{"compound": "BeTe (001) covered by ScRu", "method": "r2SCAN with HSE06 band edges", "remark": "this method failed its lab check", "n-SBH [eV]": 1.76, "p-SBH [eV]": 0.65}
{"compound": "orthorhombic ZrGe2 (010) deposited on cubic ZnSe (110)", "method": "r2SCAN+rVV10", "remark": "this method failed a lab check: work of separation", "work per unit area to separate the interface into two free surfaces [J m-2]": 1.30}
{"compound": "Si (111) covered by Ir2Si, with Te segregation", "method": "r2SCAN with HSE06 band edges", "remark": "this method failed its lab check", "n-SBH [eV]": 0.49, "p-SBH [eV]": 0.63}
{"compound": "AlN (000-1) covered by ZrNi2Si2", "method": "r²SCAN", "specific interfacial energy [J m-2]": 2.08}
{"compound": "a-HfO2 with a GaHf overlayer", "method": "r²SCAN", "remark": "a learned potential made the glass; this method failed a lab check: effective work function on HfO₂", "Φ_m,eff [eV]": 3.682}
{"compound": "a-HfO2 with a crystalline VW overlayer, interfacial oxygen 2 nm⁻²", "method": "r2SCAN with HSE06 band edges", "remark": "a learned potential made the glass; doubtful", "p-SBH [eV]": 4.024}
{"compound": "hexagonal TaSi2 (10-10) deposited on orthorhombic Ag2GeS3 (100)", "method": "r2SCAN+rVV10", "shortest nearest-neighbour distance across the interface [angstrom]": 2.27, "dipole-induced potential shift at the interface [eV]": -1.49}
{"compound": "F-43m GaP(110) on I-42d CuAlS2(110)", "method": "r2SCAN+rVV10", "remark": "not checked against measurements", "valence band discontinuity ΔE_v (positive if higher in GaP) [eV]": 0.12, "conduction band discontinuity ΔE_c (positive if higher in GaP) [eV]": -0.35}
{"compound": "a-Si0.9Ga0.1O1.42N0.35/Si insulator-semiconductor interface", "method": "r2SCAN with hybrid band edges", "remark": "a learned potential made the glass; this method failed its lab check", "CBO (Si0.9Ga0.1O1.42N0.35 minus Si) [eV]": 2.432, "VBO (barrier for holes from Si into Si0.9Ga0.1O1.42N0.35) [eV]": 3.837}
{"compound": "β′-NbRu (101) deposited on cubic ZnS (110)", "method": "r2SCAN+rVV10", "shortest nearest-neighbour distance across the interface [angstrom]": 2.41, "dipole-induced potential shift at the interface [eV]": 0.16}
{"compound": "a-Y0.9Al0.1O1.5/GaN insulator-semiconductor interface", "method": "r2SCAN with hybrid band edges", "remark": "a learned potential made the glass", "VBO (barrier for holes from GaN into Y0.9Al0.1O1.5) [eV]": 1.171}
{"compound": "hexagonal MoS2 (0001) covered by trigonal MgCl2 (0001)", "method": "r2SCAN+rVV10 with HSE06 band edges", "valence band discontinuity ΔE_v (positive if higher in MgCl2) [eV]": -3.28, "conduction band discontinuity ΔE_c (positive if higher in MgCl2) [eV]": 2.28}